First-principles data

Within r²SCAN, CuAl3As2Se2 (P-4m2) is found to have an elastic constant (C11) of 135 GPa, an elastic constant (C12) of 31.5 GPa, an elastic constant (C13) of 56.6 GPa, an elastic constant (C33) of 104 GPa, an elastic constant (C44) of 47.0 GPa and an elastic constant (C66) of 24.2 GPa. NaRhF4 (P21/c) was studied in r²SCAN, where its field gradient Vzz (Na) equals 2.27 ×10²¹ V/m², its field gradient's asymmetry (Na) equals 0.53, its quadrupole coupling size (Na) equals 5.71 MHz, its highest NQR line (Na) equals 2.99 MHz, its field gradient Vzz (Rh) equals -10.9 ×10²¹ V/m² and its field gradient's asymmetry (Rh) equals 0.11. EuHfSb2 (R-3m) was studied in HSE, where its calculated band gap equals 0.00 eV. Within r2SCAN+rVV10, FrGd2CuS4 (Cmcm) is found to have an energy above hull of 0.0 meV/atom, a density of 6.09 g/cm³ and a formation energy with spin-orbit coupling of -1.868 eV/atom. Within HSE, Na2Hg(HF2)F4 (Pnnm) is found to have a calculated band gap of 2.27 eV. Ba2LaZrO6 (C2/m) was studied in r²SCAN, where its mean Bader basin volume (Ba) equals 24.2 Å³, its mean Bader basin volume (La) equals 17.8 Å³, its mean Bader basin volume (Zr) equals 10.0 Å³ and its mean Bader basin volume (O) equals 15.3 Å³. Within r²SCAN, LaPd2P2 (P4/nmm) is found to have an elastic constant (C11) of 193 GPa, an elastic constant (C12) of 95.1 GPa, an elastic constant (C13) of 99.4 GPa, an elastic constant (C33) of 208 GPa, an elastic constant (C44) of 62.5 GPa and an elastic constant (C66) of 40.2 GPa. BaCuInS3 (Cmcm) was studied in r²SCAN, where its mean electron effective mass equals 0.31 m_e. Within r2SCAN shifted to the HSE06 gap, Ba2VSe3F2 (Pnma) is found to have a calculated onset above band gap of 0.05 eV, an onset of direct absorption at 10 per μm of 2.77 eV, a direct absorption at 589 nm of 1.6 per μm and an efficiency of an ideal solar cell 0.5 μm thick by direct absorption of 13.3 %. InMoOF2 (P4/mmm) was studied in r2SCAN+U, where its hole mass (in the ab plane) equals 1.5 m_e and its hole mass (along c) equals 0.96 m_e. Ta3PdAu (I4mm) was studied in r²SCAN, where its mean Bader basin volume (Ta) equals 16.2 Å³, its mean Bader basin volume (Pd) equals 17.3 Å³ and its mean Bader basin volume (Au) equals 19.7 Å³. Within r2SCAN+rVV10, Na2HgIn2Br6 (C2/m) is found to have a distance to the next valence band of 0.62 eV. Within r²SCAN, YAu4Ga2Al (R-3m) is found to have a unscreened plasma energy of free electrons of 5.66 eV, a least unscreened plasma energy over polarisations of 4.96 eV, a lowest plasmon of 12.55 eV, a plasmonic quality −ε1/ε2 at 633 nm of 0.55, a sunlight absorbed by an opaque piece of 30 % and a daylight through a 10 nm film of 22 %. Within r²SCAN, ZrPdZn2 (Pmmn) is found to have an elastic constant (C11) of 210 GPa, an elastic constant (C12) of 89.5 GPa, an elastic constant (C13) of 68.4 GPa, an elastic constant (C22) of 182 GPa, an elastic constant (C23) of 122 GPa and an elastic constant (C33) of 177 GPa. CsNaSbCl6 (P312) was studied in r2SCAN+rVV10, where its formation energy equals -1.53 eV/atom. Within r²SCAN, ordered Hf0.5Ti0.5Au3 (Pmm2) is found to have a nearest neighbours (Au–Au) of 2.79 Å, a nearest neighbours (Ti–Au) of 2.83 Å and a nearest neighbours (Hf–Au) of 2.86 Å. Within r²SCAN, YbCuGe (P63/mmc) is found to have an elastic constant (C11) of 173 GPa, an elastic constant (C12) of 58.1 GPa, an elastic constant (C13) of 58.9 GPa, an elastic constant (C33) of 60.9 GPa and an elastic constant (C44) of 48.5 GPa. MgPd6Pt (P4/mmm) was studied in r²SCAN, where its plasma frequency equals 4.63 eV, its rms Fermi velocity equals 3.00 ×10⁵ m/s, its resistivity times mean free path equals 8.78 ×10⁻¹⁶ Ω m², its lowest plasma frequency equals 4.60 eV, its highest plasma frequency equals 4.65 eV and its resistivity times mean free path along best axis equals 8.49 ×10⁻¹⁶ Ω m². K2Ta3WO12 (R-3m) was studied in HSE, where its sizes of the largest moments within atomic spheres (O) equals 0.15 μB. Within r²SCAN, KB5O7(OH)2 (P21/c) is found to have an electron density of states mass of 0.59 m_e, an effective density of conduction states at 300 K of 1.1e+19 per cm³, a distance to the next conduction band of 0.86 eV, a hole mass of 7.6 m_e, a hole density of states mass of 7.2 m_e and an effective density of valence states at 300 K of 4.8e+20 per cm³. Within r²SCAN, RhP2 (Pnnm) is found to have a states at the Fermi level per eV per atom of its element (Rh 4d) of 0.33 and a states at the Fermi level per eV per atom of its element (P 3p) of 0.23. Sc6Mg2Fe (Amm2) was studied in r²SCAN, where its magnetisation equals 0.011 T and its spin polarisation at Fermi level equals 13 %. Within r2SCAN+rVV10, C8H5ClN4 (P-1) is found to have a distance to the next valence band of 0.16 eV. Within r²SCAN, Ca2YAg9 (R-3m) is found to have a formation energy of -0.19 eV/atom. Within r²SCAN, SrGeV2O8 (P-3) is found to have a volume of 13.6 Å³/atom. FeV(PO4)2F2 (P-1) was studied in r2SCAN+U, where its bulk modulus equals 68 GPa. NaBa2CeS4 (P2/m) was studied in r2SCAN+rVV10, where its electron mass (along [101]) equals 0.39 m_e, its electron mass (along b) equals 0.43 m_e and its electron mass (along [10−1]) equals 2.8 m_e. Within r²SCAN, PbCdTeO6 (P-31c) is found to have a field gradient Vzz (O) of -11.8 ×10²¹ V/m², a field gradient's asymmetry (O) of 0.69, a quadrupole coupling size (O) of 7.33 MHz and a highest NQR line (O) of 2.04 MHz. Within r²SCAN, La5CuZn4 (P4/mmm) is found to have a resistivity times mean free path along worst axis of 19.1 ×10⁻¹⁶ Ω m². Within r2SCAN+U+rVV10, MnGe5Cl12 (C2/m) is found to have an other spins edge below the valence band top of 0.04 eV and an other spins edge above the conduction band bottom of 0.00 eV. MgV2Rh3Sb3 (Cc) was studied in HSE, where its calculated least direct gap equals 1.18 eV, its calculated band gap with spin-orbit coupling equals 1.15 eV and its calculated least direct gap with spin-orbit coupling equals 1.17 eV. Within HSE, CsSiHTeSe (Cm) is found to have a calculated band gap of 1.91 eV.